Calculated properties

HSE run on MgHgO2 (space group C2/c), (001) surface, 8.0 Å film finished: electron affinity = 2.83 eV
r²SCAN run on IrCo₂Ni (space group #123), Mn_Co center, 25% Mn doping finished: lattice constant c = 3.680 Å, mean distance from the doped site to its 12 nearest neighbours = 2.576 Å, change in volume per atom = 1.851 %
BEEF-vdW run on Ba2SrCa (space group P4mm) finished: density of states within about 0.4 eV of the Fermi level = 1.420 states/eV per atom
r²SCAN run on Sn₂Si₅CGe₆ (space group #1), In_Sn center (site 1 of 2), 1 of 6 replaced finished: calculated widest gap near the Fermi level = 0.570 eV, calculated gap between filled and empty levels = 0.000 eV
HISS run on LaCoGeN (100) surface (space group #129), 5.7 Å thick film finished: magnetic moment = 0.38 μB per atom
GGA-PBEsol run on SrZn3 (space group C2/m), (100) surface, 10.6 Å film finished: surface energy = 0.77 J/m²
PET-MAD-S 1.6 (machine-learned potential) run on ZrW₄O₁₂ (space group #139), Nb_W center, 1 of 8 replaced finished: substitution energy = -2.23 eV
B3LYP run on NaAgO (space group #67), Co_Ag center, 1 of 8 replaced finished: calculated widest gap near the Fermi level = 2.065 eV, calculated gap between filled and empty levels = 2.065 eV, net spin moment of the cell = 2 μB, largest spin moment on one atom = 1.876 μB
GGA-PBEsol run on YSc₃Cu₄ (space group #123), Y_Sc⁰ center (site 1 of 3), 32 atoms/cell finished: density of states within about 0.4 eV of the Fermi level = 0.794 states/eV per atom
r²SCAN run on MgLa₂SiO₆ (space group #148), Cu_Mg center, 1 of 7 replaced finished: lattice constant a = 5.405 Å, lattice constant c = 13.14 Å, mean distance from the doped site to its 6 nearest neighbours = 2.054 Å, change in volume per atom = 0.212 %
AM05 run on RuAl2 (space group I4/mmm, tetragonal), aluminum-site bismuth, 1 out of 18 (remark: doubtful: the moment doesn't fit the electron count, so bands are partly filled on this k-mesh) finished: net spin moment of the cell = 0.903 μB, largest spin moment on one atom = 0.117 μB
PBEsol+SOC run on L10 CoNi finished: density of states within about 0.2 eV of the Fermi level = 1.147 states/eV per atom, largest spin moment on one atom = 1.648 μB, largest orbital moment on one atom, in size = 0.071 μB; vs lab value: CoNi (Fm-3m): ordered moment = 1.8 μB (for Co, neutron diffraction)
BEEF-vdW run on Fe₁₃Co₃ (space group #123) finished: density of states within about 0.4 eV of the Fermi level = 0.673 states/eV per atom, spin polarisation near the Fermi level = -8.81 %, largest spin moment on one atom = 2.581 μB
PET-OMat-S (machine-learned potential) run on Rh2CoAl4 (space group P4/mmm), neutral Rh-on-Co antisite, 28-atom cell, from the pure elements finished: formation energy = -1.00 eV
GGA-PBEsol run on NdNi₂Sb₂ (100) surface (space group #129), 4.4 Å thick film (remark: doubtful) finished: density of states within about 0.2 eV of the Fermi level = 1.351 states/eV per atom
GGA-PBEsol run on CaAuCuGe2 (space group I-4m2) (remark: without LO-TO splitting) finished: highest zone-center phonon = 250 cm⁻¹